compound & system & functional & remark & intrinsic coercive field from the path's steepest slope (forward) [MV/cm] & intrinsic coercive field from the path's steepest slope (backward) [MV/cm] \\
\hline
polar orthorhombic (Pca21) HfO2 with N on 3.12% of the anion sites and F on 3.12% of the anion sites & stress-free, Hf32O60N2F2 cell, uniform polarization reversal through the tetragonal structure & PBEsol & the same calculation in r2SCAN+rVV10 missed its lab check; the tetragonal structure is distorted; real films switch at far lower fields & 20.6 & 20.6 \\
HfO2:(Sr,W) in the polar Pca2₁ phase, on 3.12% and 3.12% of cation sites respectively & unstressed, one Hf30SrWO64 SQS, uniform polarization inversion, SA-type oxygen displacement across the cation planes, Pbcm structure on the path & PBEsol & the same calculation in r2SCAN+rVV10 missed its lab check; real films switch at far lower fields & 18.3 & 20.4 \\
Hf0.25Zr0.75O2 (polar orthorhombic Pca2₁) doped with La on 12.5% of the cation sublattice and charge-balanced by vacancies on 3.12% of O sites & unstressed, one Zr21Hf7La4O62 SQS, uniform polarization inversion, SA-type oxygen displacement across the cation planes, Pbcm structure on the path & r2SCAN+rVV10 & this method missed its lab check; the polar phase is strongly distorted; includes an atom's hop to another site; real films switch at far lower fields & 15.8 & 15.6 \\
ZrO2 (polar orthorhombic Pca2₁) doped with Ba on 6.25% of the cation sublattice and charge-balanced by vacancies on 3.12% of O sites & -2% biaxially strained (001) film, disorder represented by a single Zr30Ba2O62 SQS, concerted polarization flip via Pbcm as the oxygens pass between cations from one side of their plane to the other & r2SCAN+rVV10 & this method missed its lab check; real films switch at far lower fields & 16.0 & 14.2 \\
wurtzite-type GaN with calcium substituted on 25% and germanium on 25% of the cation sites & 0 GPa, one Ga24Ca12Ge12N48 quasirandom supercell, spatially uniform +P to −P switching through P6_3/mmc & PBEsol & the same calculation in r2SCAN+rVV10 missed its lab check; real films switch at far lower fields & 33.0 & 33.1 \\
Pca21 Y:HfO2 (12.5% Y on the cation sublattice, 3.12% compensating V_O on the O sublattice, dopants filling adjacent (001) cation planes in sequence) & shift-across path via Pbcm (O crosses the cation planes), homogeneous reversal, Hf28Y4O62 cell, zero stress & PBEsol & the same calculation in r2SCAN+rVV10 missed its lab check; a more distorted form of the stress-free polar phase is lower; includes an atom's hop to another site; real films switch at far lower fields & 20.8 & 21.1 \\
ZrO2:(Si,Ce) in the polar Pca2₁ phase, on 3.12% and 3.12% of cation sites respectively & fully relaxed at zero stress, one Zr30SiCeO64 special quasirandom structure, uniform switching path that exchanges the polar and spacer layers & r2SCAN & the same calculation in r2SCAN+rVV10 missed its lab check; real films switch at far lower fields & 5.3 & 5.2 \\
Hf0.5Zr0.5O2 (polar orthorhombic Pca2₁) doped with Ba on 3.12% of the cation sublattice and charge-balanced by vacancies on 1.56% of O sites & +2% biaxially strained (111) film, disorder represented by a single Zr16Hf15BaO63 SQS, concerted polarization flip via Pbcm as the oxygens pass between cations from one side of their plane to the other & r2SCAN+rVV10 & this method missed its lab check; real films switch at far lower fields & 16.4 & 15.3 \\